Within vdW-DF2, ZrSn2S6 (space group P-31m) is found to have a lowest optical phonon frequency at Γ (imaginary shown as negative) of -56.27 cm^-1.
C2H6Hg2O6S2 (space group C2/c) (at 1.5 GPa) was studied in r²SCAN+D3(BJ), where its lowest optical phonon frequency at Γ (imaginary shown as negative) equals 29.95 cm^-1.
Hf3GeN (space group Cmcm, No. 63) was studied in PET-MAD-S 1.6 (machine-learned potential), where its lowest optical phonon frequency at Γ (imaginary shown as negative) equals 95.19 cm^-1.
W4GaGeC2 (space group P-6m2, No. 187) was studied in MACE-MPA-0 (machine-learned potential), where its lowest optical phonon frequency at Γ (imaginary shown as negative) equals 48.70 cm^-1.
Sc2CoIn8 (space group P4/mmm, No. 123) was studied in SG4, where its lowest optical phonon frequency at Γ (imaginary shown as negative) equals 54.50 cm^-1.
NbAu (space group P4/mmm) was studied in PET-OMat-S (machine-learned potential), where its lowest optical phonon frequency at Γ (imaginary shown as negative) equals 119.6 cm^-1.
Within EAM (force field), Fe6CoNi5 (space group P2/m, No. 10) is found to have a lowest optical phonon frequency at Γ (imaginary shown as negative) of 82.70 cm^-1.
YPd6Sb (space group P4/mmm, No. 123) was studied in PET-MAD-S 1.6 (machine-learned potential), where its lowest optical phonon frequency at Γ (imaginary shown as negative) equals 68.53 cm^-1.